Calculated properties

rev-vdW-DF2 predicts that WSTe (R3m, no. 160) (under biaxial strain of -1.5% in the (0001) plane) has a mean atomic volume of 21 Å³ per atom. r2SCAN meta-GGA gives IrCu3 (Pmm2, no. 25) a mean atomic volume of 12 Å³ per atom. rVV10 gives Hf2ZrS3Se3 (P3m1, no. 156) (at a pressure of 2 GPa) a mean atomic volume of 23 Å³ per atom. HSE06 hybrid DFT predicts that RbK3Br4F4 (Amm2) has a mean atomic volume of 26 Å³ per atom.